* aqueous-phase rupture of the Si–N linkage in Si(CH$_{3}$)$_{2}$(NH$_{2}$)-NHSiH$_{3}$, a cluster mimicking SiCN, by HF$_{2}$⁻ in the presence of NH$_{4}$⁺, 3 additional explicit water molecules, 1 M preassociated etchant, associative pathway: ωB97M-V/C-PCM//B3LYP-D4 (remark: this method missed its lab check; the change with temperature is unreliable; probably overstates the barrier, as another protonated group would leave first; ωB97M-V's Si-N barriers are far below those from measured etch rates) log10 of the Eyring rate per bond in s⁻¹ (80 °C, 1 mol/L of preassociated etchant) 5.2
* low-density a-InGaZnO$_{4}$ model with ρ = 5.24 g·cm⁻³, In atom (bonded to 6 O; 3.79 Å from the defect) at interstitial H (charge +1; as a hydroxyl; nearest metals Zn at 2.5 Å, In at 2.7 Å, Zn at 3.0 Å, Zn at 3.1 Å and Ga at 3.4 Å): r2SCAN (remark: not checked against measurements; a learned potential made the glass; includes a lasting rearrangement of the glass; without the cell's charged background, about 0.2 eV higher per unit of positive charge; with the core hole its sign may differ) initial-state In 1s binding-energy shift (relative to its element's mean in the defect-free film) -0.70 eV, initial-state In 1s binding-energy shift (relative to the same atom without the defect) -0.16 eV
* ZrC in Fm$\bar{3}$m, shear plane (110), shear direction [1$\bar{1}$0], remaining stresses zero: RPBE (remark: not checked against measurements; in r2SCAN an instability sets in before the peak) engineering shear strain at the peak stress 28 %
* adsorbate-free In$_{2}$O$_{3}$(111) in the bixbyite structure, N atom (bonded to 2 C and Hf; one of 2 alike) of intact adsorbed Hf(NEtMe)4, surface coverage 0.56 nm⁻²: HSE06 ΔSCF on r²SCAN+rVV10 geometries (remark: its lab check passed, but had no case like this) core-level N 1s binding energy (from the vacuum level of the adsorbate-free surface, calibrated to one measured line) 402.71 eV
* bare MgO(100), C atom (in C5HF6O2; bonded to 3 F and C; one of 2 alike) of reacted hexafluoroacetylacetone (enol) (split into C5HF6O2 (on Mg) and H (on O)), coverage 0.71 per nm²: r²SCAN ΔSCF on r²SCAN+rVV10 geometries (remark: not checked against measurements; other products may be lower) initial-state part of the C 1s shift (relative to C bonded to 3 F and C in gaseous Hhfac, a mean over 2 such atoms) -0.62 eV
* nickel at the symmetric [1$\bar{1}$0] tilt boundary Σ3 (112) of fcc rhodium, on Rh sites, solute coverage 5.65 atoms/nm²: r2SCAN (remark: the functionals differ on the solute's moment) magnetic moment of the Ni solute 0.72 μB
* a shorted capacitor of polar (Pca21) ZrO2 (001) between Ta-ended TaN(111) electrodes, 8 cation planes thick, rock-salt TaN strained to fit the film, abrupt single-domain model, polarization counted from cubic fluorite: PBEsol on r²SCAN+rVV10 geometries (remark: the same calculation in r2SCAN+rVV10 missed its lab check; an electrode reconstructed; includes any change in the interface's bonding) change in the electron barrier on polarization switching (pointing away from the electrode minus toward it) -0.69 eV
* α-cristobalite SiO2(101) with 4.9 single silanols per nm², band of the Si-O stretch of OH bonded to Si (mixed with the motion of the slab's own bonds; 3 modes per cell) at the reacting site after the step Hf-O-H* + ZnEt2 → Hf-O-ZnEt* + C2H6 (earlier: HfCl4 binds at O-H and loses Cl as HCl, then H2O replaces the grafted group's Cl with OH, releasing HCl (three times)), 1.6 nm² cell: rev-vdW-DF2 (remark: the product may have lower forms) mean length of the stretching bonds 1.632 Å
* (111)-oriented germanium in which every top surface atom carries one H atom, etch step (*Ge)GeHF2 → *GeF + GeHF(g) (GeHF leaving), supercell cross-section 1.25 nm²: r²SCAN+rVV10 (remark: this method missed its lab check on desorption) reaction energy (to the separated products) 2.01 eV
* amorphous oxide with a metal composition of In:Ga:Zn = 4:1:1, O atom (neighbours Ga at 1.89 Å (which has 5 O), In at 2.27 Å (5 O), In at 2.28 Å (6 O), In at 2.34 Å (7 O)), melt-quench model no. 6, without defects, 1 eV smearing, energy calibration from the experimental ZnO peak position: r²SCAN with half a core hole (remark: such values missed their lab check; a learned potential made the glass) onset of the O K-edge absorption (where the cross-section reaches 0.25 Mb) 531.79 eV, centroid of the O K-edge absorption (over 528 to 548 eV) 538.49 eV, peak energy of the O K-edge absorption (1st of 2 peaks) 533.6 eV, peak energy of the O K-edge absorption (2nd of 2 peaks) 537.5 eV
* reaction Ir(EtCp)(chd)* → Ir(cyclo[CH2CHCHCHCHCH])(EtCp)* + H* on Ir(211) precovered with 7.7 NH per nm², 1.82 nm² cell, chd: 1,3-cyclohexadiene: harmonic transition-state theory on rev-vdW-DF2 (remark: this method missed its lab check on clean surfaces' barriers; an adsorbate's ring lies on the surface, and has nearly left its metal; may be too fast, as any rise to the separated fragments isn't counted) log10 of the forward rate constant in s⁻¹ (200 °C) 5.2, log10 of the forward rate constant in s⁻¹ (300 °C) 6.5, log10 of the forward rate constant in s⁻¹ (400 °C) 7.4
* (CH$_{3}$)$_{3}$CNH$_{2}$* on dmbd-precovered Ru(0001) (1.3 dmbd/nm²), 1.59 nm² cell, dmbd: 2,3-dimethylbutadiene: rev-vdW-DF2 net Bader charge on the adsorbate 0.07 e, work function change on adsorption -0.46 eV, highest harmonic wavenumber of the adsorbate 3322 cm-1
* Nd-substituted anatase TiO$_{2}$ with 2 Nd on the Ti sublattice and 1 vacancy on the O sublattice per 16 f.u., minimum-energy configuration among those examined, symmetry P1, at zero applied stress, ideal anatase axes ordered a ≤ b: PBEsol (remark: the same calculation in r2SCAN+rVV10 missed its lab check; the anatase cell is partly reconstructed; functionals give different space groups; the cell is polar, so this may be a frozen ferroelectric's response) soft-mode frequency along a 231 cm-1, soft-mode frequency along c 293 cm-1, soft-mode share of the ionic permittivity along a 0.13, soft-mode share of the ionic permittivity along c 0.12
* Si dangling bond (backed by three C) with added S near the interface of nitrided SiO2 on the polar faces of 4H-SiC, 0.7 Å from interface 1 into the 4H-SiC, Si-face (0001) 4H-SiC in contact with nitrided SiO$_{2}$: TASK (remark: one site in one model; one charge is only metastable; a lower structure may be missing; the passivant also bonds to other atoms; its depth differs with its charge; the same calculation in HSE06 missed its lab check) transition level above valence band of 4H-SiC (+1/0) -0.14 eV
* gaseous As(NEtMe)(OH), name: (ethylmethylamido)(hydroxo)arsenic: ωB97M-V//ωB97X-D3(BJ) (remark: not checked against measurements) adiabatic ionization energy 6.19 eV
* Co(CO)$_{2}$* → Co(CO)* + CO* step on a mixed Al/Co-terminated CoAl(110) slab carrying 6.6 co-adsorbed CO per nm² beforehand, cell cross-section 0.91 nm^2: harmonic transition-state theory on optB88-vdW//rev-vdW-DF2 (remark: the same calculation in rev-vdW-DF2 missed its lab check on clean surfaces' barriers; the program warned about an electronic state; the layer rearranges into a higher form than its reference, and a lower one may exist) log10 of the forward rate constant in s⁻¹ (200 °C) 4.9, log10 of the forward rate constant in s⁻¹ (300 °C) 6.4, log10 of the forward rate constant in s⁻¹ (400 °C) 7.4